First-principles data

formula & space group & method & result \\
\hline
chalcopyrite MgGeAs₂ & - & GGA-PBEsol & calculated Eg (direct) 0.678 eV \\
InSn3 & I4/mmm & GGA-PBEsol & max. Γ phonon freq. (computed cell) 113.3 1/cm \\